Simulation summary

crystal	space group	case	theory	remark	result
Si	Fd-3m	in biaxial tension in (110), equal strains in the plane, free along its normal	DFT-r2SCAN	-	mean in-plane true stress (at 0.8% biaxial strain) 1.75 GPa; mean in-plane true stress (at 2% biaxial strain) 4.24 GPa; mean in-plane true stress (at 4% biaxial strain) 7.98 GPa; mean in-plane true stress (at 6% biaxial strain) 11.2 GPa; mean in-plane true stress (at 8% biaxial strain) 13.8 GPa; mean in-plane true stress (at 10% biaxial strain) 15.8 GPa
vacuum-separated HfO2 (011) slab containing 8 cation planes and constructed from the non-centrosymmetric orthorhombic structure (space group Pca2_1)	-	bulk P along [001], NH3 surface density of 3 per 37 Å² on each of the two faces	r2SCAN+rVV10	not checked against measurements; some molecules are loosely bound and turn easily; sensitive to the arrangement of H; the k-mesh can miss a band edge	ionisation energy (polarization's positive face) 3.36 eV; ionisation energy (polarization's negative face) 4.54 eV; electron affinity (polarization's positive face) 0.94 eV; electron affinity (polarization's negative face) 2.12 eV; calculated band gap (counting any surface states) 2.42 eV
bcc Mo(110) after random deposition of 8.0 C atoms/nm² and subsequent annealing	-	mean over 2 configurations, 112 Å² surface unit cell	LAK + Boltzmann transport	the same calculation in r2SCAN missed its lab check	diffuseness 1 - p of electron scattering (share of drift momentum lost, 0 if specular) 0.753; added resistivity times thickness per surface of a thick film (averaged over current directions) 8.20 μΩ cm nm; added resistivity times thickness per surface of a thick film (current along [001]) 9.76 μΩ cm nm; added resistivity times thickness per surface of a thick film (current along [1-10]) 6.64 μΩ cm nm
hydroxylated α-cristobalite SiO2(101) (4.9 single silanols/nm²)	-	reaction BuSH → SBu* + H* (by S-H scission, opening one of the surface's Si-O bonds; BuSH = butanethiol), simulation cell cross-section 1.63 nm²	r2SCAN+rVV10	not checked against measurements	reaction energy (from the separated reactants to the adsorbed products) 0.96 eV
isolated neutral F–Ca atom pair	-	head-on approach along the lowest potential curve found, at the stated c.m. energy	scalar-relativistic CCSD(T)	not checked against measurements	distance of closest approach (at 1000 eV) 0.3719 Å; distance of closest approach (at 3000 eV) 0.2278 Å
H2 on an otherwise clean W(110) surface	-	adsorbed without dissociation, 0.88/nm²	r2SCAN+rVV10	partly dissociated, with a bond stretched by over 18%; at best metastable, as a reacted form is lower in r2SCAN+rVV10	shortest bond from adsorbate H to surface W 1.86 Å; largest change in H-H bond length on adsorption 0.155 Å
a-InGaZnO4 (cooling rate 3 K/ps)	-	In atom (bonded to 6 O; 3.67 Å from the defect) at an O vacancy (charge +2; the missing O was bonded to 1 In and 2 Ga; nearest metals Ga at 2.2 Å, In at 2.5 Å, Ga at 2.7 Å, Ga at 3.2 Å and In at 3.7 Å)	LAK on r2SCAN geometries	such values missed their lab check, which had only other elements; a learned potential made the glass; includes a lasting rearrangement of the glass	quadrupole coupling C_Q of ¹¹⁵In -187 MHz
the gas-phase dissociation HfF2Cl → HfFCl + F	-	-	PBE0-D3(BJ)//ωB97X-D3(BJ)	not checked against measurements	bond dissociation energy at 0 K 6.77 eV